Calculated properties

## MnFe₅Pt₆ [No. 65]
SevenNet-0 (machine-learned potential) results
remark: not the ground state
V/N: 14 Å³ per atom

## Sr₃Au₂Sn₃Pb [No. 1], 67% unlike-species pairs, Cm ordering
PET-OMAD-S (machine-learned potential) results
total energy with respect to the Cm configuration with 33% unlike-atom pairs: -6.599 meV atom⁻¹

## LiMnAsO [No. 51]
r2SCAN meta-GGA results
ΔEf: -1.3 eV/atom

## TaNb [P4/nmm]
MS1 results
D(E) averaged from about 0.4 eV below to about 0.4 eV above EF: 1.337 states/eV per atom
energy relative to the Fd-3m ordering: -4.115 meV atom⁻¹

## AgAlSnS₄ [No. 5], constrained to the AgAlGeS₄ lattice
r2SCAN meta-GGA results
calculated energy gap: 1.3 eV

## MgAu₅Zn₂ [No. 139], constrained to the MgAu₅Ag₂ lattice
GGA-PBEsol results
D(E) averaged from about 0.2 eV below to about 0.2 eV above EF: 0.298 states/eV per atom
GH: 20.12 GPa
Young's modulus (Voigt–Reuss–Hill average): 56.86 GPa
C11: 130.0 GPa
C12: 112.9 GPa
C13: 97.07 GPa

## Ge₂Cd₂SeTe₃ [No. 156]
r2SCAN+rVV10 results
D(E) averaged from about 0.2 eV below to about 0.2 eV above EF: 0.215 states/eV per atom

## CaPtGa₆ [No. 123]
r2SCAN meta-GGA results
calculated energy gap: 0.0 eV

## Fe3Sn2 [R-3m], at 1.5 GPa
GGA-PBEsol results
V/N: 15 Å³ per atom

## Zn3ScInSe6 [R3]
r2SCAN meta-GGA results
hole effective mass (harmonic mean over directions): 0.701 m_0

## Cs₂InF₅ [No. 123], -1.5% isotropic strain within the (001) plane
RS-DDH results
calculated lowest direct band-gap energy E_dir: 9.794 eV

## C8H6F3NO [P-1], at 4.5 GPa
evGW@r2SCAN results
calculated energy gap: 6.0 eV